[rev-vdW-DF2] Al(CH3)2Cl* → Al(CH3)Cl* + CH3* on the (111) face of Al3Sc, Al/Sc-terminated, with 5.2 I nm⁻² preadsorbed, in-plane cell area 1.16 nm² (remark: this method missed its lab check on clean surfaces' barriers; the layer rearranges into a higher form than its reference, and a lower one may exist): transition-state energy relative to the adsorbed reactant = 0.76 eV, ETS(covered) − ETS(clean), both relative to the gas phase = 0.86 eV
[rev-vdW-DF2] CH3CHCH2N(CH3)CH3(ads) → CH3CHCH2(ads) + N(CH3)2(ads) on Ni2Al3(10-11) with Al termination (remark: this method missed its lab check): transition-state energy relative to the adsorbed reactant = 1.19 eV